DFT results

Formula  Space group  Case  Theory  Strain energy per atom [meV per atom]  Uniaxial tensile stress (negative in compression) [GPa]
GaAl2P3  P3m1  -1.6% uniaxial strain along [0001]  MACE-MPA-0 (machine-learned potential)  2.413  -2.308